DFT results

With DFT-LDA, we obtain for monoclinic Rb4RhO4 (C2/m, #12) (remark: doubtful: it includes the strain energy of another functional's geometry) a heat of formation of -1.3 eV/atom. With GGA-PBEsol, we obtain for vanadium substituting for Mn in A-site-ordered perovskite EuCu3Mn4O12 (site fraction 1/8) (remark: not the ground state) an energy of substitution of -2.3 eV. With r2SCAN meta-GGA, we obtain for a neutral Ba vacancy (site 2 of 2) in Ba2Se3S (P1) (36-atom cell) a calculated maximum gap around the Fermi energy of 1.140 eV and a calculated ε(lowest unoccupied) − ε(highest occupied) of 0.000 eV. Calculations on a (100) slab of tetragonal Ta4N5 (I4/m, #87) (10.2 Å thin film) with HSE06 hybrid DFT yield a WF of 2.9 eV. With WC, we obtain for Zn5Te2SSe2 (P1) (remark: doubtful: it includes the strain energy of another functional's geometry) a ΔH_mix relative to Zn5S3Se2 (C2) and Zn5Te3Se2 (C2) of 13.06 meV atom⁻¹. Calculations on a (100) slab of tetragonal CdZn4Se4Te (I-4m2, #119) (6.2 Å thin film) with r2SCAN meta-GGA yield a surface energy γ of 0.4 J m⁻². With HISS+SOC, we obtain for a (001)-oriented slab of strontium nitride fluoride (about 13 Å thick, with hydrogen in place of the outermost fluorine) a CBM depth below vacuum of 1.0 eV. With TASK, we obtain for Ir_{Al} in chalcopyrite silver aluminum sulfide (site fraction 1/8) a net magnetic moment of the simulation cell (spin only) of 2.007 Bohr magnetons and a largest atomic spin magnetic moment of 1.217 Bohr magnetons. With r²SCAN+SOC, we obtain for monoclinic SnGeS2Se2 (Cm, #8) (remark: doubtful: differences from other cells or methods may come from unequal k-meshes, smearings or other settings) a harmonic average of the effective mass of holes over crystal directions of 0.542 m_0. Calculations on a (100) slab of tetragonal ReCr2O6 (P4_2/mnm, #136) (9.0 Å thin film) with vdW-DF-C09 yield a net spin moment of 0.7 μ_B/atom. Calculations on a (110) slab of monoclinic PtNiSb4 (P2/m, #10) (12.6 Å thin film) with GGA-PBEsol yield a DOS within ~0.2 eV of EF of 0.320 states/eV per atom. Calculations on Br_{S} in thiospinel Lu2FeS4 (site fraction 1/16) with r2SCAN meta-GGA (remark: doubtful: the run may have ended in a false, metastable or unconverged electronic or spin state) yield an energy of substitution of 0.5 eV. Calculations on RhNiCu2 (R-3m) with PET-OMat-S (machine-learned potential) yield a shear modulus (VRH average) of 75.12 GPa, a polycrystalline Young's modulus (Hill) of 197.6 GPa, an elastic stiffness coefficient c11 of 311.9 GPa, an elastic stiffness coefficient c12 of 129.9 GPa, an elastic stiffness coefficient c13 of 106.2 GPa and an elastic stiffness coefficient c33 of 299.2 GPa. Calculations on a (100)-oriented slab of Ta4WC5 (slab thickness ca. 14 Å, Miller indices {211} in the underlying cubic lattice, V substitution at the outermost Ta positions) with r2SCAN meta-GGA yield a calculated band-gap energy of 0.0 eV. With r2SCAN meta-GGA, we obtain for a (001) slab of tetragonal TaPd2 (I4/mmm, #139) (4.2 Å thin film) a WF of 5.0 eV. Calculations on tetragonal CuHfP2 (P4/nmm, #129) with HSEsol yield a calculated band-gap energy of 0.0 eV. With MS-PBEl, we obtain for the (11-20) surface of CaPtGa (P-6m2) (10.7 Å film) (remark: doubtful: it includes the strain energy of another functional's geometry) a surface energy γ of 1.1 J m⁻². With DFT-LDA, we obtain for a 2D slab of monoclinic InGa5Te3Se3 (Cm, #8) (2-layer stack) an energy of cleavage of 0.2 J m⁻². With GGA-PBEsol, we obtain for a neutral Al interstitial in Sc2AgAl2 (P4/mbm) (30-atom cell) a DOS within ~0.4 eV of EF of 0.636 states/eV per atom. With r2SCAN meta-GGA, we obtain for Se_{Te} in hexagonal Sc3As2Te (P6_3/mmc, #194) (site fraction 1/8) a DOS within ~0.4 eV of EF of 0.299 states/eV per atom. With GAM, we obtain for V_{Ti}^{×} in tetragonal TiCrCo2 (P4/mmm, #123) (32-atom supercell, elemental reference states) (remark: doubtful: it includes the strain energy of another functional's geometry) a defect formation energy of 4.8 eV. With HLE17, we obtain for a (11-20) slab of hexagonal NaBC (P6_3/mmc, #194) (4.2 Å thin film) an IP of 3.7 eV. With r²SCAN+SOC, we obtain for Na_{Ca} (5-fold site) in rhombohedral Ca4Au2Ge (R-3m, #166) (x_Na = 25%) (remark: doubtful: the average over energy may be far from the value at the Fermi level itself, and can even change the other way) a DOS within ~0.4 eV of EF of 0.342 states/eV per atom. With r2SCAN meta-GGA, we obtain for tetragonal Y4Al2O (I4/mmm, #139) a heat of formation of -1.2 eV/atom.